Calculated properties

With HSEsol, we obtain for popovite (Cu₅O₁₀As₂) a calculated least direct gap of 3.26 eV, a density of 5.40 g/cm³ and an energy above competing phases of 5 meV/atom.
With HSE, we obtain for YScO3 [Pnma] a calculated least direct gap of 6.33 eV.